Simulation summary

| formula | space group | method | result |
|---|---|---|---|
| Ta$_{2}$NbCo$_{6}$Ga$_{3}$ | Immm | PBEsol+DMFT | calculated energy gap 0.00 eV |
| KSnSb | R3m | r2SCAN meta-GGA | density 4.184 g/cc; mean nearest-neighbour distance 3.145 Å; a-axis lattice constant 4.392 Å; lattice parameter c 19.92 Å; K-site bond length averaged over the 14 nearest neighbours 4.017 Å |
| Ba$_{2}$CoAuN | P4/mmm | SOGGA | average DOS within approximately ±0.2 eV of the Fermi level 0.447 states/eV per atom; G$_{H}$ 32.56 GPa; Young's modulus (Voigt–Reuss–Hill average) 84.74 GPa; elastic stiffness coefficient c$_{11}$ 120.1 GPa; elastic stiffness coefficient c$_{12}$ 31.38 GPa; elastic stiffness coefficient c$_{13}$ 27.45 GPa |
| SrPtO3 | P6322 | rMS-RPBEl | heat of formation -1.42 eV/atom |